AlNi2P (space group P21/c) / MACE-MPA-0 (machine-learned potential) / formation energy per atom: -0.55 eV per atom
Ag2As6Si3Sn (space group P1) / SG4 (remark: doubtful: it includes the strain energy of another functional's geometry) / formation energy per atom: 0.06 eV per atom
BaLaNi2As2 (space group P-3m1) / HSE06 (remark: doubtful: it includes the strain energy of another functional's geometry) / formation energy per atom: -1.04 eV per atom
BiIn2LaSe4 (space group P2/m) / rSCAN (remark: doubtful: it includes the strain energy of another functional's geometry) / formation energy per atom: -0.97 eV per atom
MgSbSe3 (space group R-3) / PBEsol+D3 / formation energy per atom: -0.50 eV per atom
GaNi2Ru2Y4 (space group Cm) / PBEsol / formation energy per atom: -0.44 eV per atom
TiPt (space group Pnma) / r2SCAN (remark: doubtful: it includes the strain energy of another functional's geometry) / formation energy per atom: -0.99 eV per atom
Ag2La2O5 (space group C2/m) / AM05 / formation energy per atom: -1.93 eV per atom
GeP6Si2Zn3 (space group C2) / PBEsol / formation energy per atom: -0.25 eV per atom
Co2Cu5Pt2 (space group Imm2) / mBEEF (remark: doubtful: it includes the strain energy of another functional's geometry) / formation energy per atom: -0.06 eV per atom
MgNi5Te6 (space group P-31m) / PBEsol / formation energy per atom: -0.22 eV per atom
Cl2Cs2F4Pt (space group I4/mmm) / SevenNet-0 (machine-learned potential) / formation energy per atom: -1.84 eV per atom
Y3GeTe2 (space group Immm) / PET-OMat-S (machine-learned potential) / formation energy per atom: -1.30 eV per atom
La3Pt2RhSn3 (space group P-62m) / r2SCAN+SOC (remark: doubtful: it includes the strain energy of another functional's geometry) / formation energy per atom: -1.12 eV per atom
LuNaPo2 (space group R-3m) / r2SCAN / formation energy per atom: -1.23 eV per atom
AlGaMgPt2 (space group Fmm2) / PBEsol / formation energy per atom: -0.76 eV per atom
AlAuSr (space group Pnma) / r2SCAN+rVV10 (remark: doubtful: it includes the strain energy of another functional's geometry) / formation energy per atom: -0.65 eV per atom
Mg3NiPd2Ga3 (space group P-62m) / r2SCAN-L / formation energy per atom: -0.46 eV per atom
Pb3Se2Sn2Te3 (space group C2/m) / rSCAN (remark: doubtful: it includes the strain energy of another functional's geometry) / formation energy per atom: -0.47 eV per atom
Ag3Hg2In3Se4Te4 (space group P2) / HSE06 / formation energy per atom: -0.42 eV per atom
Al7Co6Ga (space group Pm) / HSE06 (remark: doubtful: it includes the strain energy of another functional's geometry) / formation energy per atom: -0.26 eV per atom
Au2CdO4 (space group I41/a) / MACE-MPA-0 (machine-learned potential) / formation energy per atom: -0.55 eV per atom
AtOTl3 (space group P63/mmc) / HSE06 / formation energy per atom: -0.65 eV per atom
Rh4Sr3Zn2 (space group C2/m) / r2SCAN / formation energy per atom: -0.38 eV per atom